Q: What does rev-vdW-DF2 give for the band of the torsion of OH bonded to Si (one mode per cell) at the reacting site before the step Hf-O-H* + ZrCl4 → Hf-O-ZrCl3* + HCl (earlier: HfCl4 binds at O-H and loses Cl as HCl, then H2O replaces the grafted group's Cl with OH, releasing HCl (three times)) on OH-terminated α-cristobalite SiO2(101) with 4.9 single Si-OH groups per nm² (cell area 1.6 nm²) (remark: not checked against measurements)?
A: The infrared intensity (per cell, field normal to the surface) is 18 km/mol.